Computed values

Formula & Symmetry & System & Method & Mean density of states in a window of roughly ±0.4 eV centred on E_F [states/eV per atom] \\
\hline
Nb2Ru2Au & P4/mbm & Ru_{Nb}^0 center, calculated in a cell of 30 atoms & DFT-r2SCAN & 0.662 \\